compound; symmetry; case; method; result
NiPtAg2O4; P2/m; -3% uniaxial strain along [010]; HSE06; lowest optical phonon frequency at Γ (imaginary shown as negative) 23.22 cm^-1
In2Ag; Fm-3m, No. 225; fixed CuIn2 cell; r2SCAN; lowest optical phonon frequency at Γ (imaginary shown as negative) 140.9 cm^-1
SrGeP2O8; C2/m; -; r2SCAN+D3(BJ); "lowest optical phonon frequency at Γ (imaginary shown as negative) 62.45 cm^-1; mean electronic dielectric constant ε∞ 2.817; isotropically averaged refractive index n(λ → ∞) 1.679"
Sn2CdMgP2As2; P1, No. 1; +3% [100] uniaxial strain, lateral dimensions fixed; r2SCAN; lowest optical phonon frequency at Γ (imaginary shown as negative) 63.53 cm^-1
cubic Al3Ti; -; -; HISS+SOC; lowest optical phonon frequency at Γ (imaginary shown as negative) 280.5 cm^-1
SnHf2S2Se4; P3m1, No. 156; +1% uniaxial deformation along [11-20]; rVV10; lowest optical phonon frequency at Γ (imaginary shown as negative) 17.43 cm^-1
NbHfCa2Sb4; P2/m, No. 10; -; PBEsol; lowest optical phonon frequency at Γ (imaginary shown as negative) 36.88 cm^-1
HfTiSi2S8; I-4m2; -0.75% uniaxial strain along [100]; PBEsol; lowest optical phonon frequency at Γ (imaginary shown as negative) -58.59 cm^-1
CdKClBr2; P2_1/m, No. 11; -; r2SCAN+D3(BJ)-ATM; "lowest optical phonon frequency at Γ (imaginary shown as negative) 43.33 cm^-1; mean electronic dielectric constant ε∞ 3.127; isotropically averaged refractive index n(λ → ∞) 1.768"
ZnHg3Y4; P4/mmm, No. 123; at p = 8 GPa; PBEsol; lowest optical phonon frequency at Γ (imaginary shown as negative) 48.89 cm^-1
ZrTiHf2N4; P2/m, No. 10; -; PBEsol; "lowest optical phonon frequency at Γ (imaginary shown as negative) 119.2 cm^-1; electron-phonon coupling constant λ 0.726; electronic mean free path ℓ at room temperature 4.470 nm"
monoclinic Ag2CO3; -; strained +2.25% in shear between [001] and [010]; HISS; lowest optical phonon frequency at Γ (imaginary shown as negative) 19.88 cm^-1